{"formula": "Y5In2Ga2", "sg": "Cmce", "xc": "r2SCAN", "bandwidth of hyperbolic dispersion [eV]": 0.00, "average interband contribution to Im(ε) in the 800–2500 nm range": 36}
{"formula": "Ca₂CuIr₃Sn₄", "sg": "#115", "xc": "r2SCAN", "bandwidth of hyperbolic dispersion [eV]": 0.00, "average interband contribution to Im(ε) in the 800–2500 nm range": 43}
{"formula": "BaCa2Au4", "sg": "Immm", "xc": "r2SCAN", "bandwidth of hyperbolic dispersion [eV]": 0.00, "average interband contribution to Im(ε) in the 800–2500 nm range": 24}
{"formula": "AuSb₂", "sg": "#58", "xc": "r2SCAN+rVV10", "bandwidth of hyperbolic dispersion [eV]": 0.00, "average interband contribution to Im(ε) in the 800–2500 nm range": 28}
{"formula": "Sr2PtBr", "sg": "P21/m", "xc": "r2SCAN+rVV10", "bandwidth of hyperbolic dispersion [eV]": 0.42, "average interband contribution to Im(ε) in the 800–2500 nm range": 8.7}
{"formula": "Cl₈CsPd₂", "sg": "#10", "xc": "r2SCAN+rVV10", "bandwidth of hyperbolic dispersion [eV]": 1.30, "average interband contribution to Im(ε) in the 800–2500 nm range": 1.7}
{"formula": "BiMg₃Rh", "sg": "#6", "xc": "r2SCAN", "bandwidth of hyperbolic dispersion [eV]": 0.00, "average interband contribution to Im(ε) in the 800–2500 nm range": 37}
{"formula": "Ga₄NiTb", "sg": "#63", "xc": "r2SCAN", "bandwidth of hyperbolic dispersion [eV]": 0.00, "average interband contribution to Im(ε) in the 800–2500 nm range": 44}
{"formula": "MoNb₅Ta₄", "sg": "#123", "xc": "r2SCAN", "bandwidth of hyperbolic dispersion [eV]": 0.00, "average interband contribution to Im(ε) in the 800–2500 nm range": 15}
{"formula": "Au₅Ga₂Sr₂", "sg": "#123", "xc": "r2SCAN", "bandwidth of hyperbolic dispersion [eV]": 0.00, "average interband contribution to Im(ε) in the 800–2500 nm range": 42}
{"formula": "NiRh₃", "sg": "#123", "xc": "r2SCAN", "bandwidth of hyperbolic dispersion [eV]": 0.00, "average interband contribution to Im(ε) in the 800–2500 nm range": 93}
{"formula": "Au₂Ca₅Ir", "sg": "#55", "xc": "r2SCAN", "bandwidth of hyperbolic dispersion [eV]": 0.00, "average interband contribution to Im(ε) in the 800–2500 nm range": 35}